| Compound | Symmetry | Functional | Cell volume per atom [A^3/atom] |
|---|---|---|---|
| Cd$_{2}$MgSSe$_{2}$ | P-3m1, No. 164 | PBEsol | 20.8 |